Simulation summary

crystal & case & theory & remark & result \\
\hline
thermal ALD of CoSi2 on Si-terminated CoSi2(111) from Co(Me-amd)2, then SiCl4, then H2 & doses: 10 Pa for 2 s then 100 Pa for 10 s then 100 Pa for 10 s, with 5 s purges, Me-amd: N,N'-dimethylacetamidinate & a mean-field microkinetic model on RPBE//rev-vdW-DF2 (worse than guessing on published processes) & this model missed its lab check; growth from the precursor alone may be false; the precursor already loosens a ligand as it lands; the model has no sink for the precursor's carbon, so any that stays limits growth; no growth of CoSi2, with solid C favoured; that may be false, as this functional puts deposition too far uphill; not yet steady & net per-cycle Co growth at 100 °C 0.0092 atoms/nm²; net per-cycle Si growth at 100 °C 0.00 atoms/nm²; net per-cycle Co growth at 200 °C 0.11 atoms/nm²; net per-cycle Si growth at 200 °C 0.00 atoms/nm² \\
thermal ALD of CoSi on Co/Si-terminated CoSi(100) from CoH(PF3)4, then Si3H8 & doses: 10 Pa for 2 s then 100 Pa for 10 s, with 5 s purges & a mean-field microkinetic model on RPBE//rev-vdW-DF2 (worse than guessing on published processes) & this model missed its lab check; growth from the precursor alone may be false; no growth of CoSi; that may be false, as this functional puts deposition too far uphill & net per-cycle Co growth at 100 °C 0.00 atoms/nm²; net per-cycle Si growth at 100 °C 0.00 atoms/nm²; net per-cycle Co growth at 200 °C 0.00 atoms/nm²; net per-cycle Si growth at 200 °C 0.00 atoms/nm²; net per-cycle Co growth at 300 °C 0.00 atoms/nm²; net per-cycle Si growth at 300 °C 0.00 atoms/nm² \\